- WSb2O6 in P21: r²SCAN electron effective mass m* 1.80 m_0
- K₂Cr₂HAsO₁₀ in P3₂21: r²SCAN electron effective mass m* 8.10 m_0
- CdNi2F6 in P42/mnm: r²SCAN+U electron effective mass m* 0.50 m_0
- C6H14Bi2I8N2O4S2 in P21: r²SCAN+rVV10 electron effective mass m* 2.70 m_0
- Cu2FeGeS4 in Pmn21: r²SCAN electron effective mass m* 13.00 m_0
- Cs₂PbI₂Br₂ in I4/mmm: r²SCAN+rVV10 electron effective mass m* 0.33 m_0
- C11H13NO3S in P-1: r²SCAN+rVV10 electron effective mass m* 9.50 m_0
- HgAlCl₄ in P1̄: r²SCAN+rVV10 electron effective mass m* 1.80 m_0
- Lu₃TaO₇ in Cmcm: r²SCAN electron effective mass m* 2.70 m_0
- C₆H₉NO₃ in Pca2₁: r²SCAN+rVV10 electron effective mass m* 7.20 m_0
- In2GeI8 in C2/m: r²SCAN+rVV10 electron effective mass m* 0.49 m_0
- RbInZrF₆ in P3̄1c: r²SCAN electron effective mass m* 0.67 m_0
- InSnAsSe in P3m1: r²SCAN+rVV10 electron effective mass m* 0.13 m_0
- FrNa₂Bi in Pmmn: r²SCAN+rVV10 electron effective mass m* 0.07 m_0
- Rb₂Li₂PdO₄ in C2/m: r²SCAN electron effective mass m* 3.80 m_0
- BaSrSeS in R3m: r²SCAN+rVV10 electron effective mass m* 0.42 m_0
- Hg₂SnF₆ in P1̄: r²SCAN+rVV10 electron effective mass m* 0.57 m_0
- NbS₃-I in P1̄: r²SCAN+rVV10 electron effective mass m* 0.61 m_0
- YBiOSe2 in P4/nmm: r²SCAN+rVV10 electron effective mass m* 0.20 m_0
- C₁₄H₂₀N₂O₂S in P2₁: r²SCAN+rVV10 electron effective mass m* 15.00 m_0
- Na₃GaSe₃ in P2₁/c: r²SCAN+rVV10 electron effective mass m* 0.26 m_0
- KAlS₄ in P1̄: r²SCAN+rVV10 electron effective mass m* 1.80 m_0
- BaTe in Pm3̄m: r²SCAN+rVV10 electron effective mass m* 0.35 m_0
- Rb2LiUS4 in P2/m: r²SCAN+rVV10 electron effective mass m* 27.00 m_0